HSE06 ΔSCF on r²SCAN geometries gives the As vacancy neighboring Be substituting for Ga (VAs–BeGa) in CuAu-I ordered In0.5Ga0.5As [P-4m2, #115] (In and Ga in alternate (001) planes (the real alloy is mostly random), charge +2, atom: As with 1 Be at 2.21 Å, 1 Ga at 2.48 Å and 2 In at 2.62 Å, 2.2 Å from the defect) (remark: such values missed their lab check; one k-point can split like atoms by about 0.3 eV) an As 3d core-level shift (CLS) referenced to the ideal bulk crystal of 0.20 eV.